Simulation summary

Formula  Space group  Theory  Result
LuCu3Fe4O12  Im-3  r2SCAN+U  calculated rate of change of the minimum vertical gap with the natural logarithm of volume 1.74 eV; logarithmic volume derivative of the magnetic moment 0.14; bulk modulus B 213 GPa
zinc fluoroborate  C2/m, #12  r2SCAN + spin-orbit coupling  spin-orbit-induced spin splitting in the valence band 0.00 meV; spin-splitting parameter α of the valence band 0.00 eV Å; conduction-electron spin splitting 0.00 meV; conduction band spin splitting parameter αc 0.00 eV Å